DFT results

[DFT (r2SCAN)] (210) perovskite LaLuO3 surface: surface energy = 1.4 J/m2
[AMSET (on r2SCAN's bands)] Na2PdC2 [P-3m1, trigonal]: mobility of electrons in the photodiode = 120.4 cm²/(V s), mobility of holes in the photodiode = 18.6 cm²/(V s)
[Boltzmann equation in r2SCAN, with Ir's mass set to 58.9] Bi6IrO12 [R-3, rhombohedral], temperature: 300, mass of: Ir, mass: 58.9 (remark: without scattering by spins): mean lattice thermal conductivity at 300 K by the Boltzmann equation in r2SCAN, with one element's mass changed = 1.92 W/(m K), lattice thermal conductivity in its best direction at 300 K by the Boltzmann equation in r2SCAN, with one element's mass changed = 2.36 W/(m K), lattice thermal conductivity in its worst direction at 300 K by the Boltzmann equation in r2SCAN, with one element's mass changed = 1.71 W/(m K), ratio of the best direction's lattice thermal conductivity to the worst's at 300 K by the Boltzmann equation in r2SCAN, with one element's mass changed = 1.38, mean lattice thermal conductivity with one isotope of each element at 300 K by the Boltzmann equation in r2SCAN, with one element's mass changed = 1.93 W/(m K), lattice thermal conductivity along a at 300 K by the Boltzmann equation in r2SCAN, with one element's mass changed = 1.71 W/(m K)
[DFT (r2SCAN)] Sc12Ni5Al [Immm, orthorhombic]: phonon-limited resistivity at 300 K = 193 μΩ cm
[DFT (r2SCAN)] (0001) LaGaBi2 surface [P6/mmm, hexagonal]: surface energy = 0.7 J/m2
[DFT (r2SCAN)] (10-17) MgNiGe2O6 surface [R3, rhombohedral]: surface energy = 1.3 J/m2
[Boltzmann equation in PET-MAD, on a structure that the potential relaxed and DFT didn't] Ca3Bi2Te6 [R-3m, rhombohedral], temperature: 300: mean lattice thermal conductivity at 300 K by the Boltzmann equation in a learned potential = 1.59 W/(m K), lattice thermal conductivity in its best direction at 300 K by the Boltzmann equation in a learned potential = 2.23 W/(m K), mean lattice thermal conductivity with one isotope of each element at 300 K by the Boltzmann equation in a learned potential = 1.61 W/(m K), mean width of the phonons, as a share of their frequency, at 300 K by the Boltzmann equation in a learned potential = 1.85 %, share of the lattice thermal conductivity that is tunnelling between modes at 300 K by the Boltzmann equation in a learned potential = 12.80 %, share of the heat-carrying phonons' scattering that is by four-phonon collisions at 300 K by the Boltzmann equation in a learned potential = 8.6 %
[DFT (r2SCAN)] (101) Ho2Ir2Si surface [C2/c, monoclinic]: work function = 3.7 eV